Calculated properties

Crystal	Functional	Remark	Apparent activation energy along the proposed path, relative to the reactant in the gas phase [eV]
MoOBr$_{4}$* → MoOBr$_{3}$* + Br* on Mo(111)	rev-vdW-DF2	this method missed its lab check; no saddle, as the path falls straight to the products; a reactant or product has no intact minimum; further bonds break past the saddle	-7.50
SiH$_{3}$OH* → SiH$_{2}$OH* + H* on Ru(10$\bar{1}$5)	rev-vdW-DF2	this method missed its lab check; it probably has a faster way to split; no saddle, as the path falls straight to the products; a reactant or product has no intact minimum	-2.90